Simulation summary

At the ωB97X-D3(BJ) level, gaseous Se(NHMe)(NEtMe)⁺ (doublet, cation of: (ethylmethylamido)(methylamido)selenium) (remark: the ion is at best metastable) shows a Hirshfeld charge on the Se atom of 0.42 e, a Hirshfeld charge on the methylamido ligand of 0.15 e, a Hirshfeld charge on the ethylmethylamido ligand of 0.43 e, a Hirshfeld spin population on the Se atom of 0.37, a Hirshfeld spin population on the methylamido ligand of 0.03 and a Hirshfeld spin population on the ethylmethylamido ligand of 0.60. At the r2SCAN+rVV10 level, strontium and tantalum co-doped o-Hf0.5Zr0.5O2 (Pbcn), dopant contents 3.12% Sr and 6.25% Ta of cation sites (zero pressure, one Zr15Hf14Ta2SrO64 SQS) (remark: not checked against measurements) shows a shortest edge of the pseudocubic cell of 4.973 Å, a middle edge of the pseudocubic cell of 5.196 Å and a longest edge of the pseudocubic cell of 5.669 Å. At the rev-vdW-DF2 level, the reaction Cu(P(CH3)3)(acac)* → Cu(P(CH3)3)* + acac* on Al-terminated θ-CuAl2(001) precovered with 21.9 Cu per nm² (1.83 nm² cell, acac: acetylacetonate) (remark: this method missed its lab check on clean surfaces' barriers; the saddle has no imaginary mode on a rigid slab; the surface itself rearranges; counts from the reactant's rearranged layer; the layer is metastable; the clean surface's value is doubtful) shows an energy of the transition state less that on the clean surface, both relative to the gas of 1.11 eV. According to ωB97X-D3(BJ), the gas-phase protolysis Cu(iPr-amd) + H2O2 → Cu(OOH) + HiPr-amd (HiPr-amd: N,N'-diisopropylacetamidine, iPr-amd: N,N'-diisopropylacetamidinate) has a Cu-O distance (new bond in the first product) of 1.82 Å, a Cu-O Mayer bond order (new bond in the first product) of 0.86, a Hirshfeld charge on the Cu in the first product of 0.43 e, a H-N distance (new bond in the second product) of 1.01 Å and a H-N Mayer bond order (new bond in the second product) of 0.98. At the PBEsol on r2SCAN geometries level, Mn diffusing by the vacancy mechanism in Mo3Al (Pm-3n) (Mo sublattice, paired with V_Mo, rich limits at the elemental references or the onset of spontaneous vacancy formation, other compounds not considered) (remark: the same calculation in r2SCAN missed its lab check; an upper bound; diffusion in real samples may be far faster) shows an activation energy of diffusion with equilibrium vacancies (Mo-rich) of 6.33 eV and an activation energy of diffusion with equilibrium vacancies (Al-rich) of 6.01 eV. According to PBE0-D3(BJ)/SMD//B3LYP-D4, the breaking of the Si-O bond of Si(OH)3-OH with HF as the aqueous etchant (with 6 extra explicit water molecules and 1 M etchant, via an associative route) (remark: this method missed its lab check; the change with temperature is unreliable) has a log10 of the Eyring rate per bond in s⁻¹ (80 °C, 1 mol/L of etchant) of 2.6. According to HSE06 on r2SCAN geometries, a Zn atom (bonded to 4 O; 2.56 Å from the defect) at interstitial H (charge -1; as H on metal; nearest metals Ga at 1.9 Å, Ga at 2.0 Å, In at 2.0 Å, Zn at 2.6 Å and In at 3.3 Å) in amorphous phase of In-Ga-Zn-O with 2:3:1 cation stoichiometry (remark: such values missed their lab check; a learned potential made the glass; usually not the lowest form at this charge) has a quadrupole coupling C_Q of ⁶⁷Zn of 23.2 MHz. According to rev-vdW-DF2, the band of the antisymmetric deformation of CH3 bonded to C (2 modes per cell) at the reacting site before the step Et* + H* → C2H6 (earlier: C2H6 dissociates at a bond to H) on clean Ir(111) (cell area 1.0 nm²) (remark: not checked against measurements) has an infrared intensity (per cell, field normal to the surface) of 2.6 km/mol.